Calculated properties

We ran rev-vdW-DF2 on CHCHO(ads) → C₂H₂(ads) + O(ads) on the Co(0001) surface (remark: not checked against measurements) and found that its reaction energy (each species adsorbed separately) is -1.04 eV.
We ran PW6B95-D3(BJ)//ωB97X-D3(BJ) on the pre-reactive complex for gas-phase ligand exchange between SiHCl₃ and Al(C₂H₅)₃ to form SiHCl₂CH₂CH₃ and Al(C₂H₅)₂Cl (singlet spin state) (remark: not checked against measurements) and found that its enthalpy at 298 K relative to the separated reactants is -27.3 kJ/mol.
When dissociative electron ionisation of an isolated MoO(NH₂)₂ molecule into Mo(NH₂)₂⁺, atomic oxygen and 2 outgoing electrons is calculated with ωB97M-V//ωB97X-D3(BJ) (remark: not checked against measurements; a ground state's spin is unsure), the thermochemical threshold energy at 0 K is 13.36 eV.
When MoO2Cl2 adsorbed on a full inhibitor layer of bis(dimethylamino)dimethylsilane (bound by SiMe2(NMe2)2 + H* → SiC4H12N* + C2H7N; 2.0 per nm²), less one molecule per cell, on β-Si₃N₄(0001) with surface group densities of 6.0 nm⁻² (OH) and 6.0 nm⁻² (NH) (lateral cell area 1.50 nm², under 10 Pa of gas) is calculated with transition-state theory on optB88-vdW//r2SCAN+rVV10 (remark: not checked against measurements; the slab has a lower form; with estimated vibrations), the log10 of the equilibrium fractional coverage by the intact molecule, ignoring reactions (400 °C) is -5.7.